Calculated properties

| Formula | Space group | System | Method | Remark | Result |
|---|---|---|---|---|---|
| (OH + H)/Si(100)-(2×1) with one pair on every dimer and all pairs oriented alike along the row | - | loss peak (mostly the Si-H stretch of SiH bonded to three Si) in the infrared difference spectrum (after less before, reacting groups only, field normal to the surface, 20 cm-1 line width) of the step O-H* + MoO2Cl2 → O-MoO2Cl* + HCl, cell covering 1.2 square nanometres | r²SCAN+rVV10 | not checked against measurements; this method's intensities are noisy on Si and Ge, and weak ones by twofold or more; the product may have lower forms | IR intensity loss per cell (equivalent single line of the same peak height) 37 km/mol |
| reaction CF3C(O)2CHC(CF3)O* → hfac* + O* on Cu(111) | - | hfac: hexafluoroacetylacetonate | optB88-vdW//rev-vdW-DF2 | the same calculation in rev-vdW-DF2 missed its lab check | forward barrier Ea,fwd, referenced to the adsorbed reactant 0.34 eV |
| OH-terminated α-cristobalite SiO2(101), 4.9 single SiOH/nm² | - | reaction OH* + EtSH → SEt* + H2O (surface group's replacement), cell cross-section 1.63 nm² parallel to the surface | ωB97M-V//r²SCAN+rVV10 with a CCSD(T) cluster correction | not checked against measurements | activation barrier from the adsorbed state 1.84 eV; transition-state energy relative to the separated reactants 1.24 eV; Eb,rev referenced to the adsorbed products 1.32 eV |
| lone Al ad-atom directly on TiN(100), with no layer in between | - | - | r²SCAN+rVV10 | this method missed its lab check on metal adatoms; the program warned about an electronic state | atomic adsorption energy with respect to the isolated atom (negative means binding) -2.846 eV |
| the transition state of the gas-phase ligand exchange Mo((CH3)3CN)2(N(CH3)2)2 + Si2H6 → MoH((CH3)3CN)2(N(CH3)2) + CH3N(CH3)SiH2SiH3 | - | singlet path | ωB97X-D3(BJ) | - | r_Mo–N (breaking bond) 2.16 Å; MBO of the breaking Mo–N bond 0.54; r_Si–H (breaking bond) 1.65 Å; MBO of the breaking Si–H bond 0.53; forming Mo–H bond length 1.97 Å; Mayer bond index for the forming Mo-H bond 0.43 |
| Rh2Si | Pnma | antisite Rh on the Si sublattice | PBEsol + dilute-defect thermodynamics | not checked against measurements | low-temperature effective formation energy at exact stoichiometry 1.55 eV |
| pseudomorphic Ti on Mo(100) | - | 1 monolayer | r²SCAN+rVV10 | the slab's magnetism may be an artefact | work function (WF) 3.53 eV; shortest distance between the first layer and substrate Mo atoms 2.67 Å; net Bader charge per atom of the first layer 0.86 e; magnitude of the Hirshfeld spin population N↑ − N↓ per atom in the top layer 0.21 Bohr magnetons; Ed − EF of the surface layer 0.88 eV |
| polar orthorhombic (Pca21) ZrO2 with Ge on 6.25% of the cation sites | - | stress-free, one quasi-random Zr30Ge2O64 cell, lowest unconstrained path found for polarization reversal in 32 formula units | HSE06 on r²SCAN+rVV10 geometries | - | theoretical electronic band gap (at the transition state) 5.6 eV |
| beta-gallium sesquioxide | C2/m | N substitutional on O, charge +2, spin 1/2, on the O site with 3 Ga at a mean 1.91 Å, about C1 symmetry, nucleus: O with 3 Ga at 1.83 to 1.95 Å, 2.65 Å from the atom with the most spin | r²SCAN on HSE06 geometries | - | e²qQ/h for ¹⁷O 4.88 MHz; ∫(ρ↑ − ρ↓) dV over the atom's Voronoi cell 0.024 electrons |
| ordered Hf0.5Zr0.5O2 | Pc | H–F defect pair (H_i–F_O), spin-1/2 center of approximate C1 symmetry in the +1 charge state, on the O site bonded to 1 Hf and 2 Zr (mean bond length 2.11 Å), polar o-phase, Hf and Zr ordered on alternate (001) planes | DD-PBE0 on HSE06 geometries | this charge is never the stable one | integrated spin density summed over all F sites 0.02 electrons; integrated spin density summed over all H sites 0.00 electrons; integrated spin density summed over all Hf sites 0.14 electrons; integrated spin density summed over all O sites 0.29 electrons; integrated spin density summed over all Zr sites 0.56 electrons |
| the reaction CH3NC(CH3)N* → CH3CNCH3* + N* on Ru/Si-terminated CsCl-type RuSi(110) | - | - | rev-vdW-DF2 | - | stretched C-N bond length in the TS geometry (bond breaking) 1.94 Å; imaginary frequency of the transition state (magnitude, rigid slab) 217 1/cm; net adsorbate charge at the transition state from Bader analysis -1.83 e; E_ZPE(TS) − E_ZPE(IS) -0.06 eV |
| HfO2/SiO2 on Si(110) | - | O atom (bonded to 2 Si at 1.61 Å with an angle of 132°; 2.6 Å into the amorphous SiO2 from the Si/SiO2 interface at the channel's lower face) in a stack | PBEsol ΔSCF on HSE06 geometries | atoms' shifts narrowly missed their lab check; one small model of the interface | ΔEB(O 1s) relative to the average inside the amorphous SiO2 on the upper channel face -0.12 eV; initial-state term of the O 1s XPS chemical shift, measured from the mean peak position within the amorphous SiO2 layer on the upper channel surface -0.24 eV; final-state contribution to the O 1s core-level shift relative to the mean line inside the amorphous SiO2 on the upper face of the channel 0.12 eV |
| low-density a-InGaZnO4 (ρ = 5.53 g/cm³) | - | O atom (bonded to 1 In, 1 Ga and 1 Zn; to 1 In, 1 Ga and 2 Zn without the defect; 2.73 Å from the defect) at an O vacancy (charge +2; the missing O was bonded to 2 In and 1 Ga; nearest metals In at 2.4 Å, In at 2.5 Å, Ga at 2.9 Å, Ga at 3.0 Å and Zn at 3.1 Å) | r²SCAN | not checked against measurements; a learned potential made the glass; without the cell's charged background, about 0.2 eV higher per unit of positive charge; with the core hole its sign may differ | ΔEB(O 1s, initial state) with respect to the pristine-film O average 0.15 eV; initial-state chemical shift of the O 1s XPS binding energy from the same atom's defect-free value 0.00 eV |
| bulk tetragonal (P42/nmc) HfO2 | - | clamped to the polar phase's lattice in its (100) plane, pseudocubic indices, fourfold axis in the plane along the polar phase's long axis | HSE06 on r²SCAN+rVV10 geometries | not checked against measurements | theoretical electronic band gap 6.3 eV |
| β-Si3N4(0001) with 6.0 OH and 6.0 NH per nm² | - | (cyclopentadienyl)trimethoxohafnium adsorbed, 1.50 nm² cell | r²SCAN+rVV10 | the slab has a lower form | d(Hf_ads–O_surf), shortest 2.34 Å; d(O_ads–H_surf), shortest 1.72 Å; adsorption-induced elongation of the molecule's longest-stretched Hf-O bond 5 %; adsorbate net charge from Bader analysis 0.04 e |
| elemental ruthenium (Ru) | P63/mmc | freestanding 1.71-nm-thick (0001)-oriented thin film, conduction along [11-20] at 300 K, 8 atomic planes thick | PBEsol + non-self-consistent spin-orbit coupling on rescaled r²SCAN geometries | not checked against measurements | ballistic conductance per unit width G/W 33.5 G₀/nm; ballistic conductance normalised to cross-sectional area 1.53 ×10¹⁵ S/m²; conductance per unit cross section relative to bulk in the ballistic limit 1.05; ratio of electrical conductivity to that of the bulk for a common constant relaxation time 0.899 |
| aluminum(III) oxide (Al2O3) | R-3c | α-Al2O3 structure type, shear plane (0001), shear direction [-1100], other σij = 0 | r²SCAN | on a k-mesh that may miss the band edges | theoretical bandgap under a shear strain of 0% 7.19 eV; theoretical bandgap under a shear strain of 1.4% 7.18 eV; theoretical bandgap under a shear strain of 3.5% 7.15 eV; theoretical bandgap under a shear strain of 7% 7.05 eV; theoretical bandgap under a shear strain of 10.5% 6.89 eV; theoretical bandgap under a shear strain of 14% 6.67 eV |
| wurtzite GaN | P63mc | B on Ga's site next to a vacancy of Ga, charge -2, spin 1/2, about C1 symmetry, nucleus: N with 1 B at 1.60 Å and 2 Ga at 1.99 to 2.00 Å, with the most spin | PBEsol on HSE06 geometries | - | isotropic ¹⁴N hfcc 21.0 MHz; ¹⁴N dipolar HFCC A_dip (A∥ = A_iso + 2A_dip) 28.2 MHz; ¹⁴N quadrupole coupling constant e²qQ/h 1.66 MHz; ∫(ρ↑ − ρ↓) dV over the atom's Voronoi cell 0.609 electrons |
| bare tetragonal W2N(001), of the β-Mo2N type | - | MoO2Cl2 adsorbed, supercell area 1.46 nm², p_gas = 10 Pa | transition-state theory on optB88-vdW//r²SCAN+rVV10 | not checked against measurements; its electronic state is in doubt; the slab has a lower form | log10 θeq of the intact molecule at 250 °C, neglecting reactions 0.0 |
| atomic C on the Si-terminated CoSi2(111) surface | - | 2.0 C atoms/nm², most stable site | rev-vdW-DF2 | - | lowest of the three C normal-mode frequencies in a rigid host 402 1/cm; C vibrational frequency (second highest of three modes, frozen lattice) 481 1/cm; ν_max(C) (highest of 3 modes, fixed host) 644 1/cm |
| bare W(100) | - | one impact of a neutral 15 eV He atom, incident along the normal, on a line that passes 1.27 Å from W at the top and 1.01 Å from W 1.5 Å below the top, slab at 0 K, depths below the host's highest atom, negative above it | r²SCAN molecular dynamics | one trajectory, not a mean | increase in potential energy at t = 0.5 fs 0.04 eV; increase in potential energy at t = 2.9 fs 0.15 eV; increase in potential energy at t = 5.3 fs 0.45 eV; increase in potential energy at t = 7.8 fs 1.24 eV; increase in potential energy at t = 10.4 fs 4.19 eV; increase in potential energy at t = 13.5 fs 5.93 eV |
| the reaction I2* → 2 I* on Al-terminated Al3Ti(110) | - | - | harmonic transition-state theory on rev-vdW-DF2 | this method missed its lab check on barriers; no saddle, as the path falls straight to the products; a reactant or product has no intact minimum | log10 of the reverse rate constant in s⁻¹ at 300 °C, per site at unit coverages 7.4 |
| one Mn atom on free-standing monolayer 1T-SnS2 with one S vacancy in the upper face | - | - | rev-vdW-DF2 on r²SCAN+rVV10 geometries | not checked against measurements; a trap on the path costs more to leave; from below, a trap on the path costs more to leave; assumes that the spin changes freely | through-sheet diffusion barrier from below, starting at the landing site 0.69 eV |
| wurtzite AlN | P63mc | Ag on Al's site, in its lowest form at each charge | DD-r²SCAN | not checked against measurements | ε(-/2-) − Ev 2.96 eV; pressure coefficient of the (-1/-2) charge transition level with respect to the valence band edge 11 meV/GPa; linear pressure coefficient of E_CBM − ε(-1/-2) 33 meV/GPa |
| gaseous Ir(C2H5)F5 | - | - | ωB97M-V//ωB97X-D3(BJ) | strong spin-orbit coupling is left out | energy of the doublet relative to the quartet 2.4 kJ/mol |
| single gas-phase pair of neutral Br and Xe atoms | - | lowest electronic state found, head-on collision, vs. center-of-mass energy | scalar-relativistic r²SCAN | not checked against measurements | closest-approach distance at 1000 eV 0.689 Å; closest-approach distance at 3000 eV 0.4827 Å |
| Bi substituted at the Ta position in non-crystalline TaN | - | averaged over sites | PBEsol on r²SCAN geometries | not checked against measurements; a learned potential made the glass; some hops end in hardly any well; some hops differ from the host atom's; only 1 site gave a value; sites were chosen for an easy hop of the host's atom | Q − Q_self for the vacancy hop, with Ta as the self-diffusing atom (barrier difference less binding) -1.68 eV |
| In-Ga-Zn oxide (amorphous, 1:2:1 metal atomic ratio) | - | O atom (bonded to 1 In, 1 Ga and 2 Zn; to 1 Ga and 2 Zn without the defect; 3.78 Å from the defect) at an O vacancy holding one H (charge -1; as H on metal; the missing O was bonded to 1 In, 2 Ga and 1 Zn; nearest metals Zn at 1.8 Å, In at 2.2 Å, Ga at 2.4 Å, Ga at 3.1 Å and Zn at 3.4 Å) | LAK on r²SCAN geometries | such values missed their lab check; a learned potential made the glass; it may ionize in a larger cell; metals trap two of the electrons, and in HSE06 such forms are almost never as stable as charge +1 | NQCC C_Q for ¹⁷O 3.50 MHz |
| the aqueous cleavage of the Si-O bond of Si(OH)2-O in the ring Si(OH)2O(Si(OH)2O) (a cluster model of strained SiO2) by HF | - | 3 further explicit waters, etchant at 1 mol/L, associative path | ωB97M-V/SMD//B3LYP-D4 | this method missed its lab check | gas-phase electronic term ΔE‡_gas of the Gibbs energy of activation at 25 °C -29.3 kJ mol⁻¹; ΔΔG‡_solv (continuum model, 25 °C) -6.4 kJ mol⁻¹; zero-point component ΔE_ZPE of the Gibbs activation energy at 25 °C 6.7 kJ mol⁻¹; thermal enthalpy term in the activation free energy at 25 °C -2.6 kJ mol⁻¹; -TΔS term in the Gibbs free energy barrier at 25 °C 56.7 kJ mol⁻¹ |
| PF2O adsorbed on Ir(111) | - | - | rev-vdW-DF2 | - | net Bader charge of the adsorbate -0.23 e; adsorption-induced work function shift Δφ for a surface area of 1.03 nm² per adsorbate 0.21 eV; ω_max of the adsorbate (harmonic) 971 1/cm |
| clean (110) facet of Mo | - | reaction MoO2Cl2 → MoO2Cl* + Cl* at a full inhibitor layer of butylphosphonic acid (bound by BuPO3H2 → PC4H10O3* + ½ H2; 5.9 per nm²), less one molecule per cell,, supercell area 1.54 nm², p_gas = 10 Pa | transition-state theory on rev-vdW-DF2//r²SCAN+rVV10 | not checked against measurements; from a constrained structure, not a true saddle; its electronic state is in doubt; other bonds change too; the reference layer relaxed to a lower form; the top may be a constrained point on the way into the layer; with estimated vibrations | log10 of the reverse rate constant in s⁻¹ at 400 °C 0.7 |
| the gas-phase ion-pair formation e⁻ + AlMe2(dmp) → AlMe(dmp)⁺ + CH3⁻ + e⁻ | - | dmp: 3-dimethylaminopropyl | r²SCAN-D4//ωB97X-D3(BJ) | not checked against measurements | 0 K thermochemical threshold energy 8.28 eV |